Computed values

| formula | space group | method | average Cu-site bond length (7 nearest neighbors) [Å] |
|---|---|---|---|
| Fe2CuPtB4 | Pm | DFT-PBEsol | 2.224 |